At the DD-RSH-CAM level, a nickel dopant on a germanium site in cristobalite-like GeSe2 (I-42d, tetragonal) (remark: this method missed its lab check on levels) shows a ZPL energy for electron capture by the -1 charge state of 1.70 eV, a lattice reorganization energy λ (e⁻ capture, initial q = -1) of 0.54 eV, a mean phonon energy of the q → q − 1 electron-capture transition with q = -1 of 20 meV, a lower bound on the HR factor for electron capture at charge -1 of 26.6, a classical barrier for electron capture by multiphonon emission at a center of charge -1 of 0.63 eV and an emission peak energy for radiative electron capture in charge state -1 of 1.16 eV.
At the hybrid DFT (HSE06) level, Ir on Ga's site in zinc-blende GaSb (F-43m) (remark: an unsure finite-size correction) shows a ZPL energy for hole capture by the -1 charge state of 0.57 eV, a dFC (hole capture, initial charge state -1) of 0.13 eV, a mean energy of the phonons coupled to hole capture by a centre of charge -1 of 18 meV, a HR factor S, lower limit (h⁺ capture, charge state -1) of 7.1, a classical nonradiative hole-trapping barrier (defect charge -1 before capture) of 0.38 eV and a PL peak position for radiative hole capture by the -1 charge state of 0.44 eV.
At the DD-RSH-CAM level, Ir on Al's site in zinc-blende AlP (F-43m) shows a ZPL energy for electron capture by the +1 charge state of 1.41 eV, a lattice reorganization energy λ (e⁻ capture, initial q = +1) of 0.26 eV, a mean phonon energy of the q → q − 1 electron-capture transition with q = +1 of 36 meV, a lower bound on the HR factor for electron capture at charge +1 of 7.3, a classical barrier for electron capture by multiphonon emission at a center of charge +1 of 1.27 eV and an emission peak energy for radiative electron capture in charge state +1 of 1.15 eV.
According to DD-RSH-CAM, a palladium dopant on an aluminum site in ordered In0.25Al0.75As (P-43m, cubic) (chemically ordered alloy) has a ZPL energy for electron capture by the 0 charge state of 1.42 eV, a lattice reorganization energy λ (e⁻ capture, initial q = 0) of 0.19 eV, a mean phonon energy of the q → q − 1 electron-capture transition with q = 0 of 24 meV, a lower bound on the HR factor for electron capture at charge 0 of 8.0, a classical barrier for electron capture by multiphonon emission at a center of charge 0 of 1.92 eV and an emission peak energy for radiative electron capture in charge state 0 of 1.22 eV.